Computed values

formula & symmetry & theory & remark & enthalpy of formation [eV per atom] \\
\hline
Ta4Nb2VC7 & R3m & MS0 & doubtful: it includes the strain energy of another functional's geometry & -0.46 \\
Mn6SiGe3 & R3m & r2SCAN & - & -0.10 \\